Calculated properties

ordered Nb3Al0.5Ga0.5 (Pm-3) was studied in PET-OMAD-S (machine-learned potential), where its enthalpy of mixing ΔH_mix from the Pm-3n end members Nb3Ga and Nb3Al equals -1.272 meV atom⁻¹.